First-principles data

Formula, Space group, System, Functional, Remark, Effective defect formation energy in the stoichiometric compound at 300 °C [eV]
Hf2Si, #140, Si_Hf-V_Hf pair, r2SCAN meta-GGA, this method missed its lab check on diffusion in compounds, 5.96